Calculated properties

Calculations on the etch step (*N)3Si(OH) + H2O(g) → (*N)2Si(OH)2 + *NH (H2O breaking the Si-N back bond) on amorphous Si3N4 surface terminated with 4.3 NH2 and 4.3 NH per nm² (at the Si that starts bonded to O at 1.65, N at 1.74, N at 1.75 and N at 1.77 Å, whose 1.77 Å bond breaks, 1.16 nm² cell) with rev-vdW-DF2//r2SCAN+rVV10 (remark: not checked against measurements; one patch of a glass that a learned potential made; one site of one small amorphous model; the surface is metastable, as it has a lower form) yield a ΔE_ads prior to reaction (< 0 when bound) of -0.60 eV and an energy change on forming the product from the separated reactants at the most favourable site identified of -0.64 eV.